Calculated properties

InI (Cmcm) by DFT (PBE) (remark: doubtful: the k-points may have missed a band edge, or a crossing of bands) -> calculated bandgap 1.49 eV
Cd3Br2Cl4 (P-1) by PBEsol+D3(BJ) (remark: doubtful: it includes the strain energy of another functional's geometry) -> E_f -1.15 eV/atom
Pb7S5Te2 (P-1), lithium substitutional on lead (next to 5 S and 1 Te), 1 in 14 by DFT (PBEsol) -> cell parameter a 4.218 Å, cell parameter along the b axis 7.374 Å, lattice constant c 12.78 Å, average distance from the dopant site to its 6 nearest neighbors 2.933 Å, relative variation of the volume per atom -2.205 %
CsNaPdI2Br4 (I-4m2) by PET-MAD-S 1.6 (machine-learned potential) -> highest Γ-point phonon frequency of the simulation cell 247.1 cm^-1
CdAuLi2 (Fm-3m) by LAK -> average DOS within approximately ±0.4 eV of the Fermi level 0.306 states/eV per atom
AlSc3N4(010) surface (C2/m), 4.6 Å film by DFT (r2SCAN) -> CBM depth below vacuum 3.02 eV
B20 NiSi, neutral missing silicon atom, 32-atom cell, Si-rich by PET-MAD-S 1.6 (machine-learned potential) -> E_f -0.93 eV
WSSe, bismuth substitutional on selenium in a sheet, 25% Bi by hybrid DFT (HSE06) (remark: doubtful) -> work function 4.54 eV
Ga8Se5S3 (P1), Cl substituting for S (site 2 of 3), 1 in 6 by vdW-DF-cx (remark: doubtful: the moment doesn't fit the electron count, so bands are partly filled on this k-mesh) -> calculated widest band gap in the vicinity of the Fermi level 0.594 eV, calculated gap between the highest occupied and lowest unoccupied levels 0.000 eV
CrTi3N4 (P4/mmm), phosphorus substitutional on nitrogen (next to 1 Cr and 5 Ti), 1 in 16 by DFT (r2SCAN) -> cell parameter a 3.035 Å, lattice constant c 8.500 Å, average distance from the dopant site to its 6 nearest neighbors 2.282 Å, relative variation of the volume per atom 4.049 %
NiCoGeSi3, (11-20) surface slab, about 8 Å thick by DFT (PBEsol) -> calculated bandgap 0.00 eV
SbAs3Ta4O16 (P2) by DFT (PBE) (remark: doubtful) -> hole conductivity effective mass (directional harmonic mean) 5.022 m_0
TiAg2BaS4(010) surface (I222), 7.0 Å film by DFT (r2SCAN) -> ionization potential (IP) 5.84 eV
chalcopyrite InCuS2(110) surface (I-42d), 9.9 Å film by DFT (r2SCAN) -> calculated bandgap 0.79 eV [experiment: bulk InCuS2 (chalcopyrite, I-42d): band gap 1.53 eV (300 K)]
rock-salt HfN, neutral missing nitrogen atom, 32-atom cell by DFT-LDA -> mean outward relaxation of the nearest neighbours around the defect 0.012 Å, displacement d_max of the most displaced host atom 0.018 Å
AuAlS3 (Cc), (010) surface, 11.3 Å film by DFT (PBEsol) -> ionization potential (IP) 6.08 eV
Pb4Se3S, nanosheet by DFT (PBEsol) -> CBM depth below vacuum 3.19 eV
Ge3Si3N8 (Pm), neutral missing germanium atom (site 1 of 3), 28-atom cell by DFT (PBE) (remark: doubtful) -> M_tot per cell 4 μB
Pt2Si(100) surface (I4/mmm), 7.9 Å film by DFT (PBE) -> surface energy 1.53 J m⁻²
Ni3In2Bi2 (C2/m) by SevenNet-l3i5 (machine-learned potential) -> V/N 19.7 Å^3/atom
SnSi2 (P3m1), cobalt substitutional on silicon (site 6 of 8), 1 in 32 by PBE+rVV10L (remark: doubtful: it includes the strain energy of another functional's geometry) -> substitutional energy 0.98 eV
SnGeBr2I2 (P2/m), nanosheet, 2 layers by rVV10 -> CBM depth below vacuum 4.43 eV
NbTiSrBaO6 (Pmmm) by MACE-MPA-0 (machine-learned potential) -> E_f -3.09 eV/atom
ZnCdMg2O4 (P4/mmm), neutral antisite cadmium on the zinc sublattice, 32-atom cell by HSE03 -> calculated widest band gap in the vicinity of the Fermi level 1.712 eV, calculated gap between the highest occupied and lowest unoccupied levels 1.712 eV
PtGe2 (Pnnm), neutral antisite platinum on the germanium sublattice, 24-atom cell by DFT (PBEsol) -> average DOS within approximately ±0.4 eV of the Fermi level 0.412 states/eV per atom
CuAu-ordered GaAlN2 by DFT (r2SCAN) -> B_0 201 GPa
Nb2TaC3 (P-3m1) by PET-OMAD-S (machine-learned potential) -> E_f -0.65 eV/atom
Ge3STe2 (Cm) by AM05 -> calculated minimum vertical band gap 0.434 eV
In2Ba3O6 (I4/mmm), fluorine substitutional on oxygen (next to 1 In), 16.7% F by DFT-LDA -> calculated gap between the highest occupied and lowest unoccupied levels 0.000 eV
anticotunnite Rb2S(010) surface, 10.1 Å film by DFT (PBEsol) -> CBM depth below vacuum 1.28 eV
Al2CTe (R3m), cadmium substitutional on aluminum (4-fold site), 1 in 32 by DFT (PBEsol) -> cell parameter a 3.597 Å, lattice constant c 20.26 Å, average distance from the dopant atom to the nearest neighboring atom 2.155 Å, relative variation of the volume per atom 0.229 %
Ru2NbTi (P4/mmm) by PET-OMat-S (machine-learned potential) -> VRH shear modulus G 81.18 GPa, modulus of elasticity (Hill average) 216.5 GPa, elastic modulus C11 342.2 GPa, elastic modulus C12 135.2 GPa, elastic modulus C13 173.7 GPa, elastic modulus C33 302.6 GPa